Within HSE, In2Zn2O5 (space group P-3m1) (on the lattice of Sc2Zn2O5) is found to have a theoretical band gap of 2.54 eV. In the lab, In2Zn2O5 (phase not stated) shows a band gap of 2.9 eV (3.6e+20 carriers per cm³).
Y2Ni2Zn (space group Immm) (+1.5% shear strain between [100] and [010]) was studied in vdW-DF2, where its theoretical band gap equals 0.00 eV.
Within GGA-PBEsol, In2AlAsSb2 (space group F222) is found to have a theoretical band gap of 0.00 eV.
Within HSEsol, Ni2MoS2Se4 (space group P3m1) is found to have a theoretical band gap of 0.00 eV.